compound  space group  system  functional  remark  result
initially bare bixbyite In2O3(111), after adsorbing 5.1 HBr per nm²  -  reaction HBr(g) → HBr(surface, split or whole), 1.78 nm² cell  HSE06//r2SCAN+rVV10  not checked against measurements; a rebuilt layer, which a real surface needn't reach  average ΔE of reaction over the coverage range from zero to the present coverage -1.73 eV; mean reaction energy between 3.4 nm⁻² and this coverage -1.25 eV
wurtzite GaN doped with 8.33% Y on the cation sites  -  (0001) film, biaxial strain ε = +3%, one Ga44Y4N48 quasirandom cell, no domain walls  DFT (r2SCAN)  not checked against measurements  piezoelectric coefficient e33 1.47 C/m²; piezoelectric coefficient e31 -0.20 C/m²; piezoelectric coefficient e15 -0.11 C/m²; e31,f -0.66 C/m²
clean AlN(10-10) surface  -  surface Al atom (bonded to 3 N, and to C of the adsorbate; 0.1 Å above the adsorbate-free surface's top heavy atom) beside intact adsorbed AlMe3, surface coverage 1.08 nm⁻²  r2SCAN ΔSCF on r2SCAN+rVV10 geometries  its lab check passed, but had no case like this; at best metastable, as a reacted form is lower  binding energy offset of the aluminum 2p3/2 photoemission peak from the substrate's own peak 0.56 eV; Al 2p3/2 core-level shift excluding final-state screening, relative to the same line of the substrate 0.43 eV; final-state term of ΔE_B(Al 2p3/2) relative to the substrate peak 0.13 eV
gaseous Ta(O)H  -  name: hydridooxotantalum  ωB97X-D3(BJ)  a ground state's spin is unsure  ZPE correction 0.212 eV
an isolated pair of neutral Be and Re atoms  -  lowest electronic state found, classical scattering by the repulsive part of the potential, by centre-of-mass energy  scalar-relativistic LDA  not checked against measurements  diffusion cross section at 100 eV 2.32 Å²; diffusion cross section at 300 eV 1.32 Å²; diffusion cross section at 1000 eV 0.624 Å²; diffusion cross section at 3000 eV 0.276 Å²
OsAl  Pm-3m, #221  H bound to the Al vacancy, H adjacent to 1 Os and 3 Al, one Os_Al antisite formed by Os vacating its own site, E_f(vacancy) included, reference states: H2 gas for H, the pure element for removed Al  PBEsol on rescaled r2SCAN geometries  not checked against measurements  solution energy E_sol excluding zero-point energy 2.65 eV; energy of dissolution (r2SCAN ZPVE included) 2.72 eV
Mo_2 on a bare (110)-oriented rutile TiO2 substrate  -  minimum-energy configuration found, non-reacted with the surface  DFT (PBEsol)  the same calculation in r2SCAN+rVV10 missed its lab check; depends on the slab's thickness  island binding energy per atom with respect to well-separated adatoms (> 0 if bound) 1.02 eV; single-atom removal energy, referenced to an isolated adatom on the surface 2.04 eV; energy per atom above the bulk-metal reference 2.93 eV; E_bind per atom, free-atom reference (positive = stable) 4.19 eV
AlCl3 on a-Al2O3 with 7.2 F per nm²  -  coverage 0.90 × 10¹⁴ cm⁻², molecular state  r2SCAN+rVV10  one small patch, and a learned potential made the glass; the surface is metastable, as it has a lower form; a bond of the surface opens  Q_Bader(adsorbate), net 0.05 e; VL shift upon adsorption 0.56 eV
NH3 adsorbed on bare CoSi2(111), ending in a Si-Co-Si trilayer  -  coverage 0.91 per nm², intact  vdW-DF2  not checked against measurements  E_slab+ads − E_slab − E_ads,free -0.53 eV
nitrogen substituting for oxygen in amorphous InGaZnO4 generated with a cooling rate of 3 K/ps  -  E_F at the CBM, chemical potentials referenced to ½N2 and ½O2  HISS  a learned potential made the glass; not checked against measurements, and a related check on crystals missed; a single hole may be bound too weakly  standard deviation of the formation energy over sites, charge state 0 0.25 eV
monoclinic HfO2  P21/c  Ti on Hf's site next to interstitial O, charge 0, at a 3-fold site of O, C1 symmetry, atom: the defect's O, with 1 O and 2 Hf as neighbours  DFT (r2SCAN)  -  on-site force constant along the stiffest axis (all other atoms fixed) 26.5 eV/Å²; middle eigenvalue of the on-site force-constant matrix with all other atoms held fixed 12.1 eV/Å²; minimum principal value of the onsite force-constant tensor Φ_ii (all other atoms clamped) 4.88 eV/Å²
gas-phase reaction Ti(N(CH3)2)3Cp → Ti(N(CH3)2)3 + Cp  -  -  a collision-limit estimate on r2SCAN-D4//PBE0-D3(BJ) with Lindemann falloff  not checked against measurements  upper bound on the rate constant as log10(k/s⁻¹), 300 °C, 100 Pa N2 -9.5